* elementary step TaI3* + * → TaI2* + I* on Al3Ta(110) with Al termination: RPBE//rev-vdW-DF2 (remark: this method puts whole depositions too far uphill) reaction energy with each species adsorbed separately -0.15 eV
* TiN(111), with a full layer of O in the places of the next N, and H on one O in three, carrying the product of O-H* + MoO2Cl2 → O-MoO2Cl* + HCl, reaction MoO2Cl* + H2 → MoHO2* + HCl, 0.93 nm² periodic slab model: r²SCAN+rVV10 (remark: not checked against measurements) net reaction energy with reactants and products at infinite separation 1.40 eV
* decomposition of chemisorbed or physisorbed CH3C(CH)OH to surface-bound CH3C(CH)O and H on Al/Co-terminated CoAl(110): optB88-vdW//rev-vdW-DF2 (remark: not checked against measurements) reaction energy with each species adsorbed separately -0.72 eV
* the reaction AlH3F* → AlH3* + F* on Ru(0001): optB88-vdW//rev-vdW-DF2 (remark: this method puts whole depositions too far uphill) reaction energy with each species adsorbed separately 1.83 eV
* FSG (SiOF) with 7 at.% F (modeled as Si36F8O68), reaction Si-O + HF → Si-F + H-O of one molecule with one Si-O bond, averaged over 3 representative bonds: r²SCAN on r²SCAN+rVV10 geometries (remark: the same calculation in r2SCAN+rVV10 missed its lab check on reaction energies; the glass is a bond-switching model) reaction energy relative to the gas-phase molecule and the pristine glass (negative = exothermic) 0.04 eV
* amorphous SiO2 with 4.1 OH per nm², reaction MoF6 → MoF5* + F* at a full inhibitor layer of ethanol (bound by EtOH + OH* → C2H5O* + H2O; 3.4 per nm²), less one molecule per cell,, 1.45 nm² cell: rev-vdW-DF2//r²SCAN+rVV10 (remark: not checked against measurements; a product has no bond to the surface, and might desorb; one patch of a glass that a learned potential made; the slab has a lower form) ΔE_rxn (separated reactants → adsorbed products) -0.74 eV
* dissociation of adsorbed CHOH into adsorbed HCO and H on Rh(211): RPBE//rev-vdW-DF2 (remark: not checked against measurements) reaction energy with each species adsorbed separately 0.07 eV
* Si(100)-(2×1), with one F on each dimer atom, etch step (*Ge)2SiF2 → the surface without it + SiF2(g) (SiF2 leaving; once the site has reacted with 1 F2; Ge in place of three of the site's Si neighbours), 1.18 nm² cell: rev-vdW-DF2//r²SCAN+rVV10 (remark: r2SCAN+rVV10 missed its lab check on desorption) energy change of reaction through to fully separated products 2.23 eV, product desorption energy 0.35 eV
* clean (111) facet of Cu, reaction SiH2(NEt2)2 → C8H21N2Si* + H* (by C-H scission; SiH2(NEt2)2 = bis(diethylamino)silane), 1.48 nm² periodic slab model: rev-vdW-DF2//r²SCAN+rVV10 (remark: not checked against measurements) ΔE_rxn (separated reactants → adsorbed products) -0.42 eV
* (111) surface of iridium carrying 3.9 Br per nm² on the terrace, etch step *IrBr2 + *Br → IrBr3(g) (the Ir is an adatom, and takes Br from the terrace), in-plane supercell area: 1.02 nm2: RPBE//r²SCAN+rVV10 (remark: not checked against measurements; its electronic state is in doubt; the open-shell product is less sure) energy change of reaction through to fully separated products 2.65 eV, product desorption energy 2.62 eV
* bare C54-TiSi2(001), reaction Ru(tmm)(CO)3 → Ru(tmm)(CO)2* + CO* (Ru(tmm)(CO)3 = tricarbonyl(trimethylenemethane)ruthenium) at a full inhibitor layer of (dimethylamino)trimethylsilane (bound by SiMe3(NMe2) → SiC3H9* + C2H6N*; 1.3 per nm²), 1.57 nm² cell: rev-vdW-DF2//r²SCAN+rVV10 (remark: not checked against measurements; the inhibitors move aside, over an unknown barrier; the slab has a lower form) ΔE_rxn (separated reactants → adsorbed products) -0.98 eV
* CH3CH2C(O)CHCHCHCHCH + O → CH3CH2C(O)CHCHCCHCH + OH reaction with all species adsorbed on Mo(110): r²SCAN+rVV10//rev-vdW-DF2 (remark: not checked against measurements) reaction energy with each species adsorbed separately 0.62 eV
* C2_ads → 2 C_ads on HfN(100) (Hf/N-term.): r²SCAN+rVV10//rev-vdW-DF2 (remark: not checked against measurements; the program warned about an electronic state) reaction energy with each species adsorbed separately 1.32 eV
* SiH2N(CH3)2* → N(CH3)2* + SiH2* on TiSi(210) (Si-term., b < c < a): r²SCAN+rVV10//rev-vdW-DF2 (remark: not checked against measurements) reaction energy with each species adsorbed separately 0.51 eV
* a-Ta2O5 (4.7 OH/nm²), reaction O-H* + MoOF4 → O-MoOF3* + HF, 1.27 nm² periodic slab model: rev-vdW-DF2//r²SCAN+rVV10 (remark: not checked against measurements; one patch of a glass that a learned potential made; the slab has a lower form) ΔE_rxn (separated reactants → adsorbed products) -1.66 eV, net reaction energy with reactants and products at infinite separation -0.97 eV, desorption energy of the gaseous by-product 0.69 eV
* β-Si3N4(0001) with 6.0 F and 6.0 NH per nm², etch step (*N)2SiF2 + HF(g) → (*N)SiF3 + *NH (HF breaking the Si-N back bond; once the site has reacted with 1 HF; the site also has a dative bond to *NH2), 1.50 nm² cell: RPBE//r²SCAN+rVV10 (remark: not checked against measurements; other bonds change too) reaction energy from separated reactants to product -1.55 eV, ΔE_rxn (separated reactants → product, best site found) -1.56 eV
* AlN(0001) surface terminated by NH2 on three quarters of the top Al and by NH3 on the remaining quarter, reaction N-H* + Ru(dmbd)(CO)3 → N-Ru(CO)3(dmbd·H)* (Ru(dmbd)(CO)3 = tricarbonyl(2,3-dimethylbutadiene)ruthenium), 1.00 nm² periodic slab model: HSE06-D3(BJ)//r²SCAN+rVV10 (remark: not checked against measurements; includes a surface proton's move; the polar slab has an unscreened field) ΔE_rxn (separated reactants → adsorbed products) 1.88 eV
* the reaction SiBrCH3* → SiCH3* + Br* on Si-terminated NbSi2(10-12): optB88-vdW//rev-vdW-DF2 (remark: not checked against measurements) reaction energy with each species adsorbed separately -0.85 eV
* SiHI* → SiH* + I* step on the Si-terminated IrSi(011) slab (axes b < a < c): RPBE//rev-vdW-DF2 (remark: not checked against measurements) reaction energy with each species adsorbed separately -0.09 eV
* a-HfO2 (6.7 OH/nm²), reaction C6H6N* + H* → aniline at a full inhibitor layer of aniline (bound by aniline + OH* → C6H6N* + H2O; 4.2 per nm²), 1.19 nm² periodic slab model: ωB97M-V//r²SCAN+rVV10 (remark: r2SCAN+rVV10 missed its lab check on layers' densities and losses; one patch of a glass that a learned potential made) reaction energy to the adsorbed products -0.47 eV
* organosilicate glass (SiCOH) with one methyl group to each Si (modelled as Si22C22O33H66), reaction Si-O + H2O → Si-OH + H-O of one molecule with one Si-O bond, at one 1.63 Å bond picked as typical, with the attacked Si bonded to 3 O and 1 C, and the leaving O to 2 Si at an angle of 148° to the bond: r²SCAN on r²SCAN+rVV10 geometries (remark: the same calculation in r2SCAN+rVV10 missed its lab check on reaction energies; the glass is a bond-switching model) reaction energy relative to the gas-phase molecule and the pristine glass (negative = exothermic) 0.21 eV
* on Ni(111), the step SiHOC(CH3)(CHC(CH3)(O))(a) → acac(a) + SiH(a), acac: acetylacetonate: optB88-vdW//rev-vdW-DF2 (remark: not checked against measurements) reaction energy with each species adsorbed separately 0.38 eV
* porous OSG low-k dielectric (SiCOH) with Si:CH3 = 3:2 (represented by Si27C18O45H54), reaction Si-O + HCl → Si-Cl + H-O of one molecule with one Si-O bond, one bond chosen as representative, 1.62 Å long, coordination 3 O + 1 C at the attacked Si and 2 Si at the leaving O, angle at that O 150°: r²SCAN+rVV10 (remark: this method missed its lab check on reaction energies; the glass is a bond-switching model) reaction energy relative to the gas-phase molecule and the pristine glass (negative = exothermic) 0.38 eV
* the reaction Ti(N(CH3)2)2Cl* + Al(CH3)2Cl2* → Ti(N(CH3)2)2(CH3)Cl* + Al(CH3)Cl2* on Al-terminated Al3Ti(110): optB88-vdW//rev-vdW-DF2 (remark: this method puts whole depositions too far uphill) reaction energy with each species adsorbed separately -0.11 eV